First-principles data

amorphous GaZnO_x (Ga/Zn = 5/1), random O atom, defect-free / r2SCAN with half a core hole (remark: such values missed their lab check; a learned potential made the glass) / onset of the O K-edge absorption (where the cross-section reaches 0.25 Mb, with 1 eV broadening, calibrated to ZnO's measured peak, mean over 64 sites) 532.83 eV / onset of the O K-edge absorption (where the cross-section reaches 0.25 Mb, with 1 eV broadening, calibrated to ZnO's measured peak, lowest of 64 sites) 531.73 eV / onset of the O K-edge absorption (where the cross-section reaches 0.25 Mb, with 1 eV broadening, calibrated to ZnO's measured peak, highest of 64 sites) 533.76 eV / scatter (1σ) of the onset of the O K-edge absorption (over 64 sites) 0.44 eV / onset of the O K-edge absorption (where the cross-section reaches 0.25 Mb, with 1 eV broadening, calibrated to ZnO's measured peak, mean over the 27 sites where it's bonded to 2 Ga and 1 Zn) 532.63 eV / onset of the O K-edge absorption (where the cross-section reaches 0.25 Mb, with 1 eV broadening, calibrated to ZnO's measured peak, mean over the 26 sites where it's bonded to 3 Ga) 533.06 eV